Computed values

We ran DFT (r2SCAN) on In2 Rh5 Zr1 (I4/mmm) and found that its 4d orbital population per Zr atom (occupied states) is 2.8, its occupied Zr 4d band centre relative to E_F is -2.89 eV, its 4d orbital population per Rh atom (occupied states) is 8.3, its occupied Rh 4d band centre relative to E_F is -2.54 eV, its 5s orbital population per In atom (occupied states) is 1.0 and its occupied In 5s band centre relative to E_F is -6.83 eV.

We ran r2SCAN+rVV10 on CsPuBr5 (P-1) and found that its Cs-site V_zz is 2.59 ×10²¹ V/m², its asymmetry parameter of the electric field gradient at Cs is 0.17, its absolute value of the nuclear quadrupole coupling constant of cesium is 0.215 MHz and its Cs NQR frequency ν_NQR (highest line) is 0.046 MHz.

When Sr3Fe2RhO9 (P4/mmm) is calculated with hybrid DFT (HSE06), the maximum magnitude of the atomic-sphere moment μ(Fe) is 3.60 Bohr magnetons, the maximum magnitude of the atomic-sphere moment μ(Rh) is 0.78 Bohr magnetons and the maximum magnitude of the atomic-sphere moment μ(O) is 0.23 Bohr magnetons.

We ran hybrid DFT (HSE06) on Br8 Co2 Cs3 Li1 (P-3m1) and found that its theoretical band-gap energy is 4.06 eV.

We ran DFT (r2SCAN) on Al1 In3 Sr2 Zn4 (P-4m2) and found that its L* is 81, its a* value is -1, its b* (CIELAB color) is 4 and its metric chroma C*_ab is 4.

When HgV2(P2O7)2 (P-1) is calculated with r2SCAN+U, the elastic tensor component C11 is 148 GPa, the elastic tensor component C12 is 59.2 GPa, the elastic tensor component C13 is 45.7 GPa, the elastic tensor component C22 is 177 GPa, the elastic tensor component C23 is 62.0 GPa and the elastic tensor component C33 is 101 GPa.

We ran DFT (r2SCAN) on Ga1 Mg14 Si1 (P-6m2) and found that its L* is 94, its a* value is 0.00, its b* (CIELAB color) is 0.00 and its metric chroma C*_ab is 0.00.

When La5 Pb3 Ru1 (P63/mcm) is calculated with DFT (r2SCAN), the 5d orbital population per La atom (occupied states) is 2.0, the occupied La 5d band centre relative to E_F is -1.57 eV, the 4f orbital population per La atom (occupied states) is 0.2, the occupied La 4f band centre relative to E_F is -1.14 eV, the 4d orbital population per Ru atom (occupied states) is 7.4 and the occupied Ru 4d band centre relative to E_F is -1.81 eV.

When Pt1 Yb1 (Pnma) is calculated with DFT (r2SCAN), the Fermi-level density of states is 2.19 per eV per atom.

When Al8 Ca3 (Immm) is calculated with DFT (r2SCAN), the optical dielectric constant (real part, 633 nm) is -0.55 and the imaginary part of the dielectric function at 633 nm is 23.

We ran r2SCAN+rVV10 on C5H8IN3 (P21/c) and found that its 5p orbital population per I atom (occupied states) is 5.7 and its centre of gravity of the occupied I 5p states with respect to the top of the valence band is -0.48 eV.

When In1 Ni3 Y3 (Cmcm) is calculated with DFT (r2SCAN), the volume-specific absorption cross-section σ_abs/V of a small sphere in H₂O (400–700 nm) is 18 μm²/μm³ and the volume-specific absorption cross-section σ_abs/V of a small sphere in H₂O (700–1350 nm) is 5.9 μm²/μm³.

We ran DFT (r2SCAN) on SrPt2Zn3 (P6/mmm) and found that its spectral width of the indefinite-permittivity range is 0.00 eV and its mean imaginary part of the interband dielectric function from 800 to 2500 nm is 34.

When zinc-blende BeO is calculated with GW (G0W0@r2SCAN), the theoretical lowest direct bandgap is 11.14 eV, the Z_VBM is 0.83 and the Z(CBM) is 0.88. As measured, BeO (wurtzite, P63mc) has a band gap of 10.63 eV (77 K, direct).

When Pd9 Sb2 Sn1 (P4/mmm) is calculated with DFT (r2SCAN), the reflectance at a wavelength of 450 nm is 62 %, the reflectance at a wavelength of 550 nm is 66 %, the reflectance at a wavelength of 633 nm is 67 % and the reflectance at a wavelength of 650 nm is 66 %.

When CaNpO4 (C2/m) is calculated with DFT (r2SCAN), the n-type DOS effective mass is 11 m_e, the CB effective density of states at 300 K is 9.2e+20 cm⁻³, the energy of the next same-spin conduction band above the lowest conduction band is 0.30 eV, the opposite-spin CB edge relative to the overall CB minimum is 0.45 eV, the effective mass of a hole (m*_h) is 2.7 m_e and the hole DOS mass m_dh is 4.4 m_e.

We ran DFT (r2SCAN) on Ca2GdBiO6 (R3) and found that its magnetic transition temperature (MFA) is 0.45 K and its θ_CW is 0.45 K.

When Al1 C2 Hf4 Zn1 (P-6m2) is calculated with DFT (r2SCAN), the Fermi-level density of states is 0.41 per eV per atom.

We ran DFT (r2SCAN) on Heusler Co2ZrSn and found that its Co 3d partial density of states at the Fermi level per eV per Co atom is 0.14, its Zr 4d partial density of states at the Fermi level per eV per Zr atom is 0.29, its Sn 5s partial density of states at the Fermi level per eV per Sn atom is 0.006 and its Sn 5p partial density of states at the Fermi level per eV per Sn atom is 0.10.

We ran DFT (r2SCAN) on Al1 Ga2 Mg1 Pd4 (R-3m) and found that its elastic tensor component C11 is 230 GPa, its elastic tensor component C12 is 117 GPa, its elastic tensor component C13 is 94.2 GPa, its elastic tensor component C33 is 217 GPa, its elastic tensor component C44 is 37.5 GPa and its elastic tensor component C14 is -21.1 GPa.

We ran r2SCAN+SOC on Ac2ZnTiO6 (P4mm) and found that its valence-band spin splitting Δ_v is 0.00 meV and its conduction-band spin splitting Δ_c is 1 meV.

We ran DFT (r2SCAN) on Au2 Ba1 Zn1 (Pnma) and found that its Ba-site V_zz is 4.91 ×10²¹ V/m², its asymmetry parameter of the electric field gradient at Ba is 0.82, its absolute value of the nuclear quadrupole coupling constant of barium is 28.0 MHz, its Ba NQR frequency ν_NQR (highest line) is 15.5 MHz, its Zn-site V_zz is 6.93 ×10²¹ V/m² and its asymmetry parameter of the electric field gradient at Zn is 0.19.

We ran hybrid DFT (HSE06) on Cl7 Cs3 Pb2 (I4/mmm) and found that its theoretical lowest direct bandgap is 3.10 eV, its theoretical E_gap with SO coupling is 2.07 eV and its theoretical direct gap E_g,dir with spin-orbit coupling included is 2.07 eV.

When Al4 Ca1 Pd6 (P-6m2) is calculated with DFT (r2SCAN), the Fermi-level density of states is 0.29 per eV per atom.

We ran r2SCAN+U on Li7FeO5F (P1) and found that its effective mass of electrons at an angle of 4° to the crystallographic b axis is 8.4 m_e and its m_n* at 4° to the bc-plane normal is 10 m_e.

We ran r2SCAN+U on F5 Sr1 W1 (C2/c) and found that its V/N is 17.7 Å^3/atom.

We ran DFT (r2SCAN) on LuAuIn (P-62m) and found that its intraband plasma frequency is 3.65 eV, its rms Fermi velocity ⟨v_F²⟩^(1/2) is 6.20 ×10⁵ m/s, its ρλ is 23.9 ×10⁻¹⁶ Ω m², its plasma frequency along the direction where it is lowest is 1.97 eV, its ω_p,max is 5.67 eV and its ρλ along the most favorable axis is 10.6 ×10⁻¹⁶ Ω m².

We ran hybrid DFT (HSE06) on O21 P6 Ta2 Zn1 (P21/c) and found that its theoretical lowest direct bandgap is 5.20 eV, its theoretical E_gap with SO coupling is 5.10 eV and its theoretical direct gap E_g,dir with spin-orbit coupling included is 5.10 eV.

When Al1 Ti1 Zr1 (Cmcm) is calculated with DFT (r2SCAN), the largest sphere-integrated spin magnetic moment is 0.47 Bohr magnetons.

We ran DFT (r2SCAN) on Ba1 In8 Ir2 (C2/m) and found that its Ba-site V_zz is -4.59 ×10²¹ V/m², its asymmetry parameter of the electric field gradient at Ba is 0.00, its absolute value of the nuclear quadrupole coupling constant of barium is 26.2 MHz and its Ba NQR frequency ν_NQR (highest line) is 13.1 MHz.

We ran DFT (r2SCAN) on Ge1 Mg1 Ra1 (P4/nmm) and found that its theoretical E_gap with SO coupling is 0.00 eV.

We ran r2SCAN+rVV10 shifted to the HSE06 gap on Bi1 Br6 In1 Na2 (R3) and found that its E_onset (direct absorption, α = 1/μm) is 3.02 eV, its theoretical onset energy in excess of the band gap E_g is 0.07 eV, its E_onset (direct absorption, α = 10/μm) is 3.15 eV, its direct-transition absorption coefficient α(589 nm) is 0.00 per μm and its ideal solar cell efficiency for a 0.5 μm thick absorber with direct absorption only is 4.2 %.